Calculated properties

Ta3NbV2N6 [P-6]
functional: PET-OMAD-S (machine-learned potential)
Voigt–Reuss–Hill shear modulus: 164.4 GPa
Young's modulus (Voigt–Reuss–Hill average): 414.5 GPa
c<sub>11</sub>: 475.1 GPa
c<sub>12</sub>: 224.4 GPa
c<sub>13</sub>: 143.9 GPa
c<sub>33</sub>: 621.9 GPa

monoclinic NaHgI<sub>3</sub> [C2/m]
functional: PET-OMat-S (machine-learned potential)
Voigt–Reuss–Hill shear modulus: 3.84 GPa
Young's modulus (Voigt–Reuss–Hill average): 10.24 GPa
ν (Hill average): 0.334
longitudinal wave velocity of the polycrystalline aggregate: 1.812 km/s
polycrystalline transverse sound velocity: 0.904 km/s
elastic-constant Debye temperature T<sub>D</sub>: 86.36 K

orthorhombic Mg<sub>2</sub>CdZn<sub>2</sub>O<sub>5</sub> [Imm2]
functional: DFT-PBEsol
Voigt–Reuss–Hill shear modulus: 34.43 GPa
Young's modulus (Voigt–Reuss–Hill average): 94.64 GPa
ν (Hill average): 0.374
longitudinal wave velocity of the polycrystalline aggregate: 5.912 km/s
polycrystalline transverse sound velocity: 2.649 km/s

Cd5Mg3Se4Te4 [R3m]
functional: MACE-MPA-0 (machine-learned potential)
Voigt–Reuss–Hill shear modulus: 13.35 GPa
Young's modulus (Voigt–Reuss–Hill average): 35.82 GPa
c<sub>11</sub>: 60.01 GPa
c<sub>12</sub>: 28.67 GPa
c<sub>13</sub>: 24.48 GPa
c<sub>33</sub>: 64.38 GPa

Ca4N2BrI [R-3m]
functional: PET-MAD-S 1.6 (machine-learned potential)
Voigt–Reuss–Hill shear modulus: 39.10 GPa
Young's modulus (Voigt–Reuss–Hill average): 94.95 GPa
c<sub>11</sub>: 120.7 GPa
c<sub>12</sub>: 35.32 GPa
c<sub>13</sub>: 21.38 GPa
c<sub>33</sub>: 104.1 GPa

tetragonal In<sub>5</sub>P<sub>2</sub>Sb<sub>3</sub> [I-4m2]
functional: DFT-PBEsol
Voigt–Reuss–Hill shear modulus: 23.45 GPa
Young's modulus (Voigt–Reuss–Hill average): 60.87 GPa
c<sub>11</sub>: 86.69 GPa
c<sub>12</sub>: 24.96 GPa
c<sub>13</sub>: 39.50 GPa
c<sub>33</sub>: 70.88 GPa

orthorhombic Nb<sub>2</sub>Sn [Cmmm]
functional: SevenNet-0 (machine-learned potential)
Voigt–Reuss–Hill shear modulus: 20.47 GPa
Young's modulus (Voigt–Reuss–Hill average): 58.53 GPa
ν (Hill average): 0.430
longitudinal wave velocity of the polycrystalline aggregate: 4.391 km/s
polycrystalline transverse sound velocity: 1.538 km/s
elastic-constant Debye temperature T<sub>D</sub>: 193.4 K

tetragonal zinc titanium nitride (ZnTiN<sub>2</sub>) [I-42d]
functional: PET-OMat-S (machine-learned potential)
Voigt–Reuss–Hill shear modulus: 56.78 GPa
Young's modulus (Voigt–Reuss–Hill average): 151.5 GPa
c<sub>11</sub>: 199.6 GPa
c<sub>12</sub>: 119.9 GPa
c<sub>13</sub>: 130.3 GPa
c<sub>33</sub>: 210.8 GPa

hexagonal Ti<sub>6</sub>Al<sub>2</sub>As [P-62m]
functional: PET-OMAD-S (machine-learned potential)
Voigt–Reuss–Hill shear modulus: 58.33 GPa
Young's modulus (Voigt–Reuss–Hill average): 149.6 GPa
c<sub>11</sub>: 198.5 GPa
c<sub>12</sub>: 77.57 GPa
c<sub>13</sub>: 87.82 GPa
c<sub>33</sub>: 140.5 GPa

CsRbCaF4 [I4mm]
functional: PET-MAD-S 1.6 (machine-learned potential)
Voigt–Reuss–Hill shear modulus: 17.82 GPa
Young's modulus (Voigt–Reuss–Hill average): 46.23 GPa
c<sub>11</sub>: 84.69 GPa
c<sub>12</sub>: 13.81 GPa
c<sub>13</sub>: 19.46 GPa
c<sub>33</sub>: 67.31 GPa

triclinic KRbZrClI<sub>3</sub>Br<sub>2</sub> [P1]
functional: PBE0
Voigt–Reuss–Hill shear modulus: 2.91 GPa
Young's modulus (Voigt–Reuss–Hill average): 7.46 GPa
highest zone-center phonon frequency of the computed cell: 298.6 cm⁻¹
mixing energy relative to Rb<sub>2</sub>ZrClI<sub>3</sub>Br<sub>2</sub> and K<sub>2</sub>ZrClI<sub>3</sub>Br<sub>2</sub> in the Cm structure: 0.044 meV per atom
ν (Hill average): 0.280
longitudinal wave velocity of the polycrystalline aggregate: 1.624 km/s

orthorhombic Mg<sub>2</sub>Cu<sub>2</sub>Al [Immm]
functional: MACE-MPA-0 (machine-learned potential)
Voigt–Reuss–Hill shear modulus: 33.36 GPa
Young's modulus (Voigt–Reuss–Hill average): 86.24 GPa
ν (Hill average): 0.292
longitudinal wave velocity of the polycrystalline aggregate: 5.329 km/s
polycrystalline transverse sound velocity: 2.886 km/s
elastic-constant Debye temperature T<sub>D</sub>: 374.4 K

monoclinic Ba<sub>2</sub>SnPbO<sub>6</sub> [C2/m]
functional: DFT-r2SCAN
Voigt–Reuss–Hill shear modulus: 40.11 GPa
Young's modulus (Voigt–Reuss–Hill average): 109.5 GPa
highest zone-center phonon frequency of the computed cell: 692.1 cm⁻¹
ν (Hill average): 0.365
longitudinal wave velocity of the polycrystalline aggregate: 4.929 km/s
polycrystalline transverse sound velocity: 2.275 km/s

PdMn7 [Fm-3m]
functional: MACE-MPA-0 (machine-learned potential)
Voigt–Reuss–Hill shear modulus: 69.71 GPa
Young's modulus (Voigt–Reuss–Hill average): 170.6 GPa
c<sub>11</sub>: 157.1 GPa
c<sub>12</sub>: 75.78 GPa
c<sub>44</sub>: 100.1 GPa
ν (Hill average): 0.224

orthorhombic MgSc<sub>2</sub>O<sub>4</sub> [Imma]
functional: PET-OMAD-S (machine-learned potential)
Voigt–Reuss–Hill shear modulus: 71.89 GPa
Young's modulus (Voigt–Reuss–Hill average): 186.7 GPa
ν (Hill average): 0.298
longitudinal wave velocity of the polycrystalline aggregate: 8.312 km/s
polycrystalline transverse sound velocity: 4.457 km/s
elastic-constant Debye temperature T<sub>D</sub>: 653.1 K

WMo2Si6 [C222]
functional: DFT-r2SCAN
Voigt–Reuss–Hill shear modulus: 165.0 GPa
Young's modulus (Voigt–Reuss–Hill average): 398.5 GPa
ν (Hill average): 0.207
longitudinal wave velocity of the polycrystalline aggregate: 7.704 km/s
polycrystalline transverse sound velocity: 4.681 km/s
elastic-constant Debye temperature T<sub>D</sub>: 649.3 K